Formula & Space group & System & Functional & Remark & Smallest aluminum–aluminum separation at maximum stress between atoms that were neighbours at zero strain [angstrom] & Longest Al–Al bond length at peak stress (bonds as defined in the unstrained crystal) [angstrom] & min. Au-Al distance at max. stress (neighbors defined at zero strain) [angstrom] & Longest Au-Al distance at maximum stress among pairs that are neighbours in the undeformed lattice [angstrom] \\
\hline
Au-Al compound AuAl2 & No. 225 & fluorite-type structure, in shear on (001) along [110], other stresses relaxed & r²SCAN & past the first instability in r2SCAN & 2.78 & 3.36 & 2.52 & 2.78 \\